{"compound": "monoclinic BiLiBr4", "space_group": "C2/m, No. 12", "method": "r2SCAN shifted to the HSE06 gap with spin–orbit coupling", "refractive index in the long-wavelength limit": 2.28, "high-frequency relative permittivity": 5.19, "real part of the complex refractive index at 589 nm": 2.51, "Δn (long-wavelength limit)": 0.134, "optical anisotropy Δn (589 nm)": 0.217, "E_onset (direct absorption, α = 1/μm) [eV]": 2.47}
{"compound": "orthorhombic MoHoB4", "space_group": "Pbam, No. 55", "method": "r2SCAN shifted to the HSE06 gap", "refractive index in the long-wavelength limit": 5.37, "high-frequency relative permittivity": 28.8, "real part of the complex refractive index at 589 nm": 3.85, "Δn (long-wavelength limit)": 0.496, "optical anisotropy Δn (589 nm)": 0.293, "E_onset (direct absorption, α = 1/μm) [eV]": 0.65}
{"compound": "Li3Y3USe8", "space_group": "R-3m", "method": "r2SCAN+rVV10 shifted to the HSE06 gap", "refractive index in the long-wavelength limit": 2.39, "high-frequency relative permittivity": 5.72, "real part of the complex refractive index at 589 nm": 2.55, "Δn (long-wavelength limit)": 0.138, "optical anisotropy Δn (589 nm)": 0.218, "E_onset (direct absorption, α = 1/μm) [eV]": 2.32}
{"compound": "monoclinic PuMgNa2Cl8", "space_group": "P2/m, No. 10", "method": "r2SCAN+rVV10 shifted to the HSE06 gap", "refractive index in the long-wavelength limit": 1.79, "high-frequency relative permittivity": 3.19, "real part of the complex refractive index at 589 nm": 1.91, "Δn (long-wavelength limit)": 0.071, "optical anisotropy Δn (589 nm)": 0.098, "E_onset (direct absorption, α = 1/μm) [eV]": 2.25}